DFT results

Formula & Symmetry & Case & Method & Result \\
\hline
RbAu$_{2}$PSe$_{4}$ & I222, #23 & $\mathrm{As_{P}}$ defect, 1/4 substitution & DFT (r2SCAN) & unit cell dimension a 6.457 Å; b 8.338 Å; c 8.898 Å; average distance from the dopant site to its 4 nearest neighbors 2.365 Å; relative variation of the volume per atom 0.854 % \\
tristrontium dibismuthide & P$\bar{3}$m1, #164 & - & DFT (r2SCAN) & unit cell dimension a 5.634 Å; c 7.439 Å \\
TiCu2Al & Fm-3m & Sn substituting for Al, 1 in 8 & DFT (r2SCAN) & unit cell dimension a 6.012 Å; average distance from the dopant site to its 8 nearest neighbors 2.694 Å; relative variation of the volume per atom 1.551 % \\
La$_{2}$NSeF & C2/m, #12 & - & hybrid DFT (HSE06) & unit cell dimension a 13.65 Å; b 4.069 Å; c 9.902 Å; ρ$_{calc}$ 5.845 g/cm³; avg. NN distance r$_{NN}$ 2.534 Å; conventional unit cell angle β 126.3 degrees \\